Formula  Space group  System  Method  Remark  Isotropic component of the ¹⁷⁷Hf hyperfine tensor [MHz]  Axial part (A∥ − A$_{iso}$)/2 of the ¹⁷⁷Hf hyperfine tensor [MHz]
o-hafnium(IV) oxide  Pca2$_1$  La on the Hf site, charge +2, spin 3/2, about C1 symmetry, nucleus: Hf with 7 O at 2.01 to 2.21 Å, 2.19 Å from the atom with the most spin  PBEsol on HSE06 geometries  a lower, rearranged state exists; the ground state is unsure; the defect's images may have set the spin's place; the electron may be partly the host's own; the isotropic part lacks core polarization  -8.03  -0.15
ordered Hf$_{0.5}$Zr$_{0.5}$O$_2$  Pc  W–O complex ($\mathrm{W_{Hf}}$–$\mathrm{O_{i}}$), polar orthorhombic phase, Hf and Zr in alternate (001) planes, charge -1, spin 1/2, about C1 symmetry, nucleus: Hf with 7 O at 2.02 to 2.35 Å, 3.66 Å from the atom with the most spin  DD-PBE0 on HSE06 geometries  hardly checked against measurements for such a metal; the isotropic part lacks core polarization  8.82  0.52
zircon-type hafnium(IV) silicate  -  Al–N complex ($\mathrm{Al_{Si}}$–$\mathrm{N_{O}}$), charge +3, spin 1/2, about C1 symmetry, nucleus: Hf with 8 O at 2.00 to 2.41 Å, 3.29 Å from the atom with the most spin  DD-PBE0 on HSE06 geometries  the isotropic part lacks core polarization  21.0  2.98
aluminium nitride  -  Hf–Li complex ($\mathrm{Hf_{Al}}$–$\mathrm{Li_{Al}}$), charge +1, spin 1, about Cs symmetry, nucleus: Hf with 5 N at 1.99 to 2.82 Å, part of the defect, 4.43 Å from the atom with the most spin  r2SCAN on HSE06 geometries  the isotropic part lacks core polarization  -0.02  0.75